Simulation summary

Formula & System & Theory & Remark & Structural energy difference relative to the P3m1 form [meV per atom] \\
\hline
moissanite-6H (carborundum) & started as P63mc & PBE & doubtful: it includes the strain energy of another functional's geometry & -0.36 \\